1. orthorhombic Ti5Ru6In (Immm): DFT-r2SCAN DOS at the Fermi level 0.26 per eV per atom
2. tetragonal FeIn(AsO4)2 (I-4m2): r²SCAN+U average Bader volume per Fe atom 7.8 Å³, average Bader volume per In atom 10.4 Å³, average Bader volume per As atom 7.7 Å³, average Bader volume per O atom 13.0 Å³
3. tetragonal Nb2RuPdSn2 (I-42d), 119Sn Mössbauer resonance: DFT-r2SCAN Sn Mössbauer isomer shift with respect to CaSnO3 or SnO2 1.49 mm/s, nuclear quadrupole splitting of Sn 0.27 mm/s, electric field gradient (EFG) Vzz at tin nuclei -2.92 ×10²¹ V/m², asymmetry parameter of the electric field gradient at Sn 0.80
4. tetragonal Cu4Al (I4/m): DFT-r2SCAN occupation n_3d per Cu atom 9.8, Cu 3d-band center vs. EF (occupied states) -3.38 eV, occupation n_3p per Al atom 2.8, Al 3p-band center vs. EF (occupied states) -4.14 eV